CoSi2, (112) surface, fluorite structure, unreconstructed, terrace ending in a whole Si-Co-Si layer, vicinal to (111), second lowest-energy edge termination in PBEsol at midway chemical potentials, whose least coordinated atom is Si with 5 neighbours, stoichiometric by RPBE on rescaled PBEsol geometries (remark: not checked against measurements) -> surface energy σ 1.7 J m-2
ferroelectric orthorhombic HfO2, silicon on the hafnium site by DD-RSH-CAM (remark: this charge state isn't settled) -> shortest Si–O separation, defect charge 0 1.74 Å, displacement of Si from the lattice site in charge state 0 0.26 Å, shortest Si–O separation, defect charge -1 1.66 Å, displacement of Si from the lattice site in charge state -1 0.64 Å, shortest Si–O separation, defect charge -2 1.73 Å, displacement of Si from the lattice site in charge state -2 0.52 Å
gaseous Zn(tBu)2, name: bis(tert-butyl)zinc by ωB97M-V//ωB97X-D3(BJ) (remark: not checked against measurements; the ion is at best metastable) -> adiabatic electron affinity -0.23 eV, first VDE of the corresponding monoanion 0.41 eV
Si (Fd-3m), cleavage through a sheet of P on Si sites in the (111) plane, 1.95 P per nm² or 1 per 4 primitive cells of the plane, neutral cell, cut between atomic planes 2.36 Å apart by DFT (r2SCAN) -> unrelaxed E_sep (opening δ = 0.25 Å) 0.245 J m-2, unrelaxed E_sep (opening δ = 0.45 Å) 0.611 J m-2, unrelaxed E_sep (opening δ = 0.65 Å) 0.993 J m-2, unrelaxed E_sep (opening δ = 0.9 Å) 1.422 J m-2, unrelaxed E_sep (opening δ = 1.4 Å) 2.123 J m-2, unrelaxed E_sep (opening δ = 2.2 Å) 2.583 J m-2